Simulation summary

amorphous 84.4SiO2-15.6B2O3 (mol%) / DFT (r2SCAN) (remark: a learned potential made the glass) / static dielectric constant 3.62
amorphous 72.6ZrO2-27.4Ta2O5 (mol%) / DFT (r2SCAN) (remark: a learned potential made the glass) / static dielectric constant 20.6
amorphous 52.6SiO2-42.1HfO2-5.3Al2O3 (mol%) / DFT (r2SCAN) (remark: a learned potential made the glass) / static dielectric constant 8.10
amorphous 91.3ZrO2-8.7Y2O3 (mol%) / DFT (r2SCAN) (remark: a learned potential made the glass) / static dielectric constant 22.9
amorphous Zr78Nb13Ta9 oxide / DFT (r2SCAN) (remark: a learned potential made the glass) / static dielectric constant 22.9
amorphous Si0.72Ca0.17Y0.11O0.562N0.809 / DFT (r2SCAN) (remark: a learned potential made the glass) / static dielectric constant 10.6
amorphous 64.9SnO2·19.6Ga2O3·15.5In2O3 / DFT (r2SCAN) (remark: a learned potential made the glass) / static dielectric constant 14.9
amorphous 52ZrO2-33BaO-15HfO2 (mol%) / DFT (r2SCAN) (remark: a learned potential made the glass) / static dielectric constant 18.0
amorphous 37Ta2O5-55.1ZnO-8La2O3 (mol%) / DFT (r2SCAN) (remark: a learned potential made the glass) / static dielectric constant 18.2
amorphous Zn39Al23Sn21In17 oxide / DFT (r2SCAN) (remark: a learned potential made the glass) / static dielectric constant 13.7
amorphous Hf0.42Sc0.28Al0.22Zr0.08O1.23N0.347 / DFT (r2SCAN) (remark: a learned potential made the glass) / static dielectric constant 20.4
amorphous Si80Y15La5 oxynitride with 61% N / DFT (r2SCAN) (remark: a learned potential made the glass) / static dielectric constant 9.81